Simulation summary

Compound  Symmetry  System  Method  Remark  Result  measured
monoclinic SnPt$_{3}$S$_{8}$  C2/m  -  PET-MAD-S 1.6+D3(BJ) (machine-learned potential)  without LO-TO splitting  highest optical phonon frequency at Γ 352 cm-1  -
TiS2  R-3m  on the lattice of HfS2  r2SCAN+D3(BJ)  -  average nearest-neighbor distance 2.476 Å; average distance from the Ti site to its 6 nearest neighbors 2.476 Å  -
TaWCr2  Fm-3m  -  PBEsol  -  average volume per atom 13.9 Å3/atom  -
tetragonal SrPtZn$_{2}$Si  I4mm  -  r²SCAN  -  theoretical density 7.614 g/cm3; average nearest-neighbor distance 2.612 Å; lattice parameter a 4.307 Å; cell parameter along the c axis 10.38 Å; average distance from the Zn site to its 8 nearest neighbors 2.811 Å  -
ZnCuSi  F-43m  on the lattice of AuCuSi  PBEsol  -  λ 0.414; mean free path l$_{e}$ of conduction electrons at 300 K 11.82 nm  -
monoclinic CaO$_{2}$  C2/c  -1.5% biaxial strain in the (001) plane  r²SCAN  -  lattice parameter a 6.995 Å; unit-cell parameter b 3.514 Å; cell parameter along the c axis 6.745 Å; theoretical density 3.276 g/cm3; average nearest-neighbor distance 1.794 Å; shortest bond length from Ca to its first coordination sphere 2.384 Å  unstrained CaO2 (I4/mmm): density = 3.23 g/cm³
TiCu2Al  Fm-3m  -  PBEsol  -  ΔE$_{f}$ -0.33 eV per atom  -
trigonal ordered Sn$_{0.5}$Ge$_{0.25}$Si$_{0.25}$  P3m1  -  PBEsol  -  average volume per atom 27.7 Å3/atom  -
HfZr2S5Se  P3m1  -  rVV10  -  direction-averaged hole mass m$_{h}$ (harmonic mean) 0.317 m₀; Voigt–Reuss–Hill shear modulus 24.24 GPa; aggregate Young's modulus Y (VRH) 60.12 GPa; second-order elastic constant C$_{11}$ 129.3 GPa; second-order elastic constant C$_{12}$ 27.11 GPa  -
tetragonal CoGaGe  P4/nmm  -  WC  -  DOS within ~0.4 eV of E$_{F}$ 0.471 states/eV per atom; spin polarization around the Fermi energy 6.64 %; highest spin moment of any atom 0.533 μ_B  -
cubic ZrRuTe  F$\bar{4}$3m  +2.4% uniaxial strain along [111]  PET-OMat-S (machine-learned potential)  -  lowest Γ-point phonon frequency excluding acoustic modes (imaginary reported as negative) 163.5 cm-1  -
KRbCdZn2Se4  Cm  on the lattice of KRbMgZn2Se4  r2SCAN+D4  -  mean clamped-ion dielectric constant 5.129; directionally averaged long-wavelength refractive index 2.265  -
Li3H3I2ClBr3  Cm  -  HSE06  -  theoretical minimum vertical band gap 5.231 eV  -
trigonal ordered VS$_{0.5}$SeTe$_{0.5}$  P3m1  -  rVV10  -  ΔE$_{f}$ -0.62 eV per atom  -
orthorhombic TaTiW  Imma  -  PET-OMat-S (machine-learned potential)  -  Voigt–Reuss–Hill shear modulus 57.14 GPa; aggregate Young's modulus Y (VRH) 156.8 GPa; Poisson's ratio from the Hill-averaged bulk and shear moduli 0.372; polycrystalline P-wave velocity 4.582 km/s; transverse elastic wave velocity in the polycrystal 2.071 km/s; Debye temperature from elastic constants 269.6 K  -
Pd2Tl3  P-3m1  -  PET-OMat-S (machine-learned potential)  without LO-TO splitting  highest optical phonon frequency at Γ 134 cm-1  -